First-principles data

## rearranged form of bare monoclinic HfO2(001), then modified (O replaced by 2 Cl: 2.8 per nm²), recoil ejection of Cl from the surface, kick along the outward normal to the Cl atom, which has 3 Cl-Hf bonds to the surface and lies 2.26 Å below the highest atom, 1.06 nm² cell at 0 K, one trajectory after a recoil of 7.568 eV
r²SCAN molecular dynamics results
magnetization integrated over the atomic spheres of the Cl at 8.37 fs: 0.00 μ_B
magnetization integrated over the atomic spheres of the Cl at 17.2 fs: 0.00 μ_B
magnetization integrated over the atomic spheres of the Cl at 25.15 fs: 0.00 μ_B
magnetization integrated over the atomic spheres of the Cl at 35.73 fs: 0.00 μ_B
magnetization integrated over the atomic spheres of the Cl at 47.66 fs: 0.00 μ_B
magnetization integrated over the atomic spheres of the Cl at 58.66 fs: 0.00 μ_B

## 2D MoS2 (one layer) with added Cl at 2.9 nm⁻², recoil ejection of Cl from the surface, kick along the outward normal to the Cl atom, which has 1 Cl-Mo bond to the surface and is outermost, 1.40 nm² cell at 0 K, one trajectory after a recoil of 3.439 eV
r²SCAN molecular dynamics results
magnetization integrated over the atomic spheres of the Cl at 14 fs: 0.02 μ_B
magnetization integrated over the atomic spheres of the Cl at 27.08 fs: 0.11 μ_B
magnetization integrated over the atomic spheres of the Cl at 47.06 fs: 0.27 μ_B
magnetization integrated over the atomic spheres of the Cl at 71.87 fs: 0.42 μ_B